Computed values

germanium (Fd-3m), antimony replacing germanium at the Shockley partial of 90° character, Burgers vector 1/6⟨112⟩, line along ⟨110⟩, glide plane (111), core structure: glide set, with the single-period reconstruction, one defect per 16.1 Å of line / HSE06 on r²SCAN geometries (remark: the same calculation in r2SCAN missed its lab check in Si; an electronic state is unsure) / segregation energy to the dislocation with EF at VBM + 0.04 eV, sign chosen so that positive means attraction 0.19 eV / segregation energy to the dislocation with EF at VBM + 0.61 eV, sign chosen so that positive means attraction 0.78 eV
atomic Cl adsorbed on Co/Si-terminated CoSi(100) precovered with 3.4 CO per nm², 1.17 nm² cell / rev-vdW-DF2 / Bader net charge Q_ads -0.65 e / adsorbate-induced work function change 0.08 eV / ω_max of the adsorbate (harmonic) 259 cm^-1
cubic zinc sulphide, As_i defect / r²SCAN with HSE06 band edges + a polaron self-interaction correction (remark: a lower state may be missing; may be too deep; a charge may not be stable; the host's gap may be too narrow) / (0/1−) thermodynamic transition level above the valence band edge 2.21 eV / (0/1−) thermodynamic transition level below the conduction band edge 1.17 eV
zinc-blende silicon carbide, W_Si defect, overall spin moment 0 μB when the defect charge is +2, 1 μB when it is +1 / DD-r²SCAN / (2+/1+) thermodynamic transition level above the valence band edge 1.21 eV / (2+/1+) thermodynamic transition level below the conduction band edge 1.39 eV
polar orthorhombic hafnia (Pca21), nearest-neighbor O_i–Zr_Hf pair, defect charge -1, electron spin 1/2, point symmetry ~C1 / r²SCAN on HSE06 geometries (remark: this charge is never the stable one; the electron may be partly the host's own) / summed spin population Σρ(Hf) -0.03 electrons / summed spin population Σρ(O) 1.00 electrons / summed spin population Σρ(Zr) 0.02 electrons
a-TeO2, reaction Te-O + H2O → Te-OH + H-O of one molecule with one Te-O bond, attack on Te bonded to 4 O, cleaving one typical 2.13 Å bond to O that bridges 2 Te at 132° / r²SCAN+rVV10 (remark: this method missed its lab check on reaction energies; a learned potential made the glass; other bonds change too) / ΔGr (T = 25 °C, pi = 1 bar for every gas) 0.43 eV / ΔGr (T = 400 °C, pi = 1 bar for every gas) 1.09 eV / ΔGr (T = 900 °C, pi = 1 bar for every gas) 1.94 eV
P at the interface of a Σ13 (510)[001] symmetric tilt bicrystal of fcc Cu, substitutional at Cu site, 1.02 solute atoms/nm² / LAK + Landauer transport (remark: the same calculation in r2SCAN missed its lab check on pure metals' clean boundaries; may not be converged) / ΔγGB (specific resistance change from the clean GB) 0.096 fΩ m² / specific resistance 0.212 fΩ m² / R̄ 19.2 % / Landauer conductance per unit cross-sectional area 0.9091 ×10¹⁵ S/m²
SiO2 on Si(001) (model 3), Si vacancy with added 2 H (charge 0; 3.4 Å into the Si from the interface; nearest its centre are H at 1.0 Å, H at 1.1 Å and Si at 2.4 Å) in a stack / PBEsol on HSE06 geometries (remark: atoms' shifts narrowly missed their lab check; one small model of the interface) / defect-induced ΔEB(Si 2p) (initial state, averaged over 2 atoms 4.1 Å from the defect center, lower of 2 distinct values there) -0.08 eV / defect-induced Si 2p BE shift without final-state effects (one atom 4.1 Å from the defect center, higher signed value of the 2 site types there) -0.02 eV / O 1s ΔBE due to the defect (initial state, single atom, r = 4.3 Å from the defect centre) 0.00 eV / Si 2p ΔBE due to the defect (initial state, single atom, r = 4.4 Å from the defect centre) -0.01 eV / O 1s ΔBE due to the defect (initial state, single atom, r = 4.6 Å from the defect centre) -0.05 eV